First-principles data

compound  space group  system  functional  remark  result
B2Ga2Ru3  Cmmm  +3.6% strain applied along the [001] axis  r2SCAN  -  calculated band gap Eg 0.00 eV
KLaO6SnZr  I-4  -  MACE-MPA-0+D3(BJ) (machine-learned potential)  -  V/N 13.7 Å3/atom
Au3Cu2  R-3m  -  vdW-DF3-opt1  -  calculated band gap Eg 0.00 eV
BLa2Pd4Pt2  I4/mmm  biaxial ε∥ = +1%, (001) plane  PBEsol  -  V/N 17.1 Å3/atom
Cu4Ge2SSe4Te  Cm  biaxial ε∥ = -3%, (010) plane  HSE06  -  V/N 21.4 Å3/atom
O7TaY3  Cmcm  biaxial ε∥ = -3%, (010) plane  PET-OMat-S (machine-learned potential)  -  E(ε) − E(0) 24.65 meV atom⁻¹; avg. in-plane stress (+ = tension) -10.18 GPa
MgGeN2 (magnesium germanium nitride)  Cm  -  SevenNet-l3i5+D3(BJ) (machine-learned potential)  -  lowest optical-branch frequency at the BZ center (negative for an imaginary mode) 138.2 1/cm
CrN3VZr  P3m1  -  PBEsol  -  enthalpy of formation -1.17 eV per atom
AlPd7  P-1  -  PET-MAD-S 1.6 (machine-learned potential)  -  VRH shear modulus G 42.28 GPa; modulus of elasticity (Hill average) 117.2 GPa; VRH Poisson's ratio 0.385; longitudinal sound velocity vl (polycrystalline) 4.559 km s⁻¹; speed of sound (shear waves, polycrystal) 1.969 km s⁻¹; ΘD (elastic) 270.4 K
AsCl5 (arsenic pentachloride)  C2/m  under 0.5 GPa  HSE06+D3  doubtful  directional harmonic mean hole mass ⟨1/mh*⟩⁻¹ 1.522 m0
AlBrS  P3m1  -  MS0  doubtful: it includes the strain energy of another functional's geometry  enthalpy of formation -1.24 eV per atom
SnGeO4  Cm  -  MACE-MPA-0 (machine-learned potential)  -  V/N 12.9 Å3/atom